Simulation summary

ωB97M-V/SMD//B3LYP-D4 gives the aqueous cleavage of the In-N bond of [In(OH)3-NH2]⁻ (a cluster model of InN in an alkali) by HCl (3 further explicit waters, etchant at 1 mol/L, its parts already together, a path on which the metal first binds the new group) (remark: this method missed its lab check; the metal has fewer neighbors than in many solids, so may react far more easily than its film; the metal may hold too few waters; ωB97M-V's barriers on metals are below measured ones) a ΔG‡(25 °C, largest rise from reactants or any earlier minimum) of 37.9 kJ mol⁻¹ and a log10 of the pseudo-first-order Eyring rate constant per bond in s⁻¹ at 25 °C and 1 mol/L preassociated etchant of 6.2.
ωB97M-V/SMD//B3LYP-D4 gives the aqueous cleavage of the Si-O bond of SiF3-OSiH3 (a cluster model of SiO2) by F⁻ (3 further explicit waters, etchant at 1 mol/L, an alternative to the lowest path found, associative path) (remark: this method missed its lab check; rough, as a constrained structure stands in for a saddle) a ΔG‡(25 °C, largest rise from reactants or any earlier minimum) of 46.1 kJ mol⁻¹.
ωB97M-V/SMD//B3LYP-D4 gives Ga–O bond cleavage in Ga(OH)F(H₂O)-OGa(OH)₂(H₂O) (a cluster model of Ga₂O₃) by HF together with H₃O⁺ in aqueous solution (pathway via initial coordination of the entering group to the metal, an alternative to the lowest one located, 3 additional explicit waters, preassembled etchant at 1 mol/L) (remark: this method missed its lab check; the metal has fewer neighbors than in many solids, so may react far more easily than its film; the metal may hold too few waters; ωB97M-V's barriers on metals are below measured ones; forms with a further bridge, which can be much lower, were left out) a ΔG‡(25 °C, largest rise from reactants or any earlier minimum) of 48.8 kJ mol⁻¹.
ωB97M-V/SMD//B3LYP-D4 gives the cleavage of the Y–O bond by H₃PO₄ in water for the Y(OH)₂(H₂O)-OY(OH)₂(H₂O) cluster model of Y₂O₃ (extra explicit waters: 3, etchant: 1 M, path: new group binds to the metal first) (remark: this method missed its lab check; the metal has fewer neighbors than in many solids, so may react far more easily than its film; the metal may hold too few waters; ωB97M-V's barriers on metals are below measured ones; forms with a further bridge, which can be much lower, were left out) a ΔG‡(25 °C, largest rise from reactants or any earlier minimum) of 52.9 kJ mol⁻¹ and a log10 of the Eyring rate constant per bond (s⁻¹) at 25 °C and 1 M etchant of 3.5.
ωB97M-V/C-PCM//B3LYP-D4 predicts that the aqueous cleavage of the Si-N bond of Si(NH2)(OH)2-NHSiH3 (a cluster model of silicon nitride) by acid hydrolysis with H3O⁺ (3 further explicit waters, etchant at 1 mol/L, associative path) (remark: this method missed its lab check; ωB97M-V's Si-N barriers are far below those from measured etch rates) has a ΔG‡(25 °C, largest rise from reactants or any earlier minimum) of 29.3 kJ mol⁻¹ and a log10 of the Eyring rate constant per bond (s⁻¹) at 25 °C and 1 M etchant of 7.7.
DLPNO-CCSD(T)/CBS//B3LYP-D4 plus ωB97M-V/SMD solvation gives aqueous Si-O scission with HF₂⁻ as the etching species (Si(OH)F₂-OSiH₃ cluster for SiO₂) (microsolvated by 3 extra waters, 1 mol/L etchant, associative route) (remark: this method missed its lab check) a ΔG‡(25 °C, largest rise from reactants or any earlier minimum) of 37.9 kJ mol⁻¹ and a log10 of the Eyring rate constant per bond (s⁻¹) at 25 °C and 1 M etchant of 6.1.
PBE0-D3(BJ)/SMD//B3LYP-D4 predicts that the aqueous cleavage of the Si-Si bond of SiH3-SiH3 (a cluster model of silicon) by water (helped by HF) (3 more waters included explicitly, 1 mol dm⁻³ etchant, proceeds directly with no adduct) (remark: this method missed its lab check) has a ΔG‡(25 °C, largest rise from reactants or any earlier minimum) of 137.6 kJ mol⁻¹ and a log10 of the Eyring rate constant per bond (s⁻¹) at 25 °C and 1 M etchant of -11.3.
DLPNO-CCSD(T)/CBS//B3LYP-D4 plus ωB97M-V/SMD solvation gives aqueous Ge-O scission with HF₂⁻ as the etching species (GeH₂(SiH₃)-OH cluster for SiGe) (3 added explicit waters, c(etchant) = 1 mol/L, associative path instead of the lowest path located) (remark: this method missed its lab check; rough, as a constrained structure stands in for a saddle) a ΔG‡(25 °C, largest rise from reactants or any earlier minimum) of 69.9 kJ mol⁻¹.
ωB97M-V/SMD//B3LYP-D4 predicts that the aqueous oxidation of the Si-Si bond of Si(SiH3)(PH2)(OH)-SiH3 (a cluster model of silicon with phosphorus) by H2O2 (3 additional explicit water molecules, 1 M etchant, stepwise oxidation, alternative to the lowest pathway found) (remark: this method missed its lab check) has a ΔG‡(25 °C, largest rise from reactants or any earlier minimum) of 112.5 kJ mol⁻¹.
PBE0-D3(BJ)/SMD//B3LYP-D4 gives F⁻-assisted hydrolysis of the Si–N bond in the silicon nitride cluster model Si(NH₂)₂F-NHSiH₃ in aqueous solution (3 added explicit waters, c(etchant) = 1 mol/L, associative path instead of the lowest path located) (remark: this method missed its lab check; ωB97M-V's Si-N barriers are far below those from measured etch rates) a ΔG‡(25 °C, largest rise from reactants or any earlier minimum) of 66.9 kJ mol⁻¹.
LC-ωPBE-D3(BJ)/SMD//B3LYP-D4 gives the Sn-O bond-breaking reaction in aqueous etching of Sn silicate by the F⁻ ion (cluster model Sn(OH)₃-OSi(OH)₃) (extra explicit waters: 3, etchant: 1 M, path: new group binds to the metal first) (remark: this method missed its lab check; the metal has fewer neighbors than in many solids, so may react far more easily than its film; the metal may hold too few waters; ωB97M-V's barriers on metals are below measured ones; forms with a further bridge, which can be much lower, were left out) a ΔG‡(25 °C, largest rise from reactants or any earlier minimum) of 34.2 kJ mol⁻¹ and a log10 of the Eyring rate constant per bond (s⁻¹) at 25 °C and 1 M etchant of 6.8.
LC-ωPBE-D3(BJ)/SMD//B3LYP-D4 predicts that the aqueous cleavage of the Si-N bond of Si(NH2)3-NHBH2 (a cluster model of SiBN) by acid hydrolysis with H3O⁺ (3 further explicit waters, etchant at 1 mol/L, associative path) (remark: this method missed its lab check; probably overstates the barrier, as another protonated group would leave first; ωB97M-V's Si-N barriers are far below those from measured etch rates) has a ΔG‡(25 °C, largest rise from reactants or any earlier minimum) of 114.5 kJ mol⁻¹ and a log10 of the Eyring rate constant per bond (s⁻¹) at 25 °C and 1 M etchant of -7.3.
DLPNO-CCSD(T)/CBS//B3LYP-D4 plus ωB97M-V/SMD solvation gives Si–N bond cleavage by aqueous OH⁻ in the silicon nitride cluster model Si(NH₂)F₂-NH₂ (microsolvated by 3 extra waters, 1 mol/L etchant, associative route) (remark: this method missed its lab check; ωB97M-V's Si-N barriers are far below those from measured etch rates) a ΔG‡(25 °C, largest rise from reactants or any earlier minimum) of 45.6 kJ mol⁻¹ and a log10 of the Eyring rate constant per bond (s⁻¹) at 25 °C and 1 M etchant of 4.8.
ωB97M-V/C-PCM//B3LYP-D4 predicts that Si–O bond cleavage in Si(OH)₃-OSi(OH)F₂ (a cluster model of SiO₂) by HF together with H₃O⁺ in aqueous solution (associative route in 1 M pre-associated etchant with 3 extra explicit solvent waters, an alternative to the lowest-lying route located) (remark: this method missed its lab check) has a ΔG‡(25 °C, largest rise from reactants or any earlier minimum) of 69.5 kJ mol⁻¹.
ωB97M-V/SMD//B3LYP-D4 gives the aqueous cleavage of the Si-O bond of Si(OH)3-OSi(OH)3 (a cluster model of SiO2) by HF with HCl (3 further explicit waters, etchant at 1 mol/L, its parts already together, associative path) (remark: this method missed its lab check) a ΔG‡(25 °C, largest rise from reactants or any earlier minimum) of 48.8 kJ mol⁻¹ and a log10 of the pseudo-first-order Eyring rate constant per bond in s⁻¹ at 25 °C and 1 mol/L preassociated etchant of 4.2.
r2SCAN-D4/SMD//B3LYP-D4 gives the aqueous oxidation of the Si-H bond of Si(OSiH3)(SiH3)2-H (a cluster model of silicon's native oxide) by peracetic acid (concerted oxidation pathway, an alternative to the lowest one located, 3 additional explicit waters, etchant concentration 1 mol/L) (remark: this method missed its lab check) a ΔG‡(25 °C, largest rise from reactants or any earlier minimum) of 73.0 kJ mol⁻¹.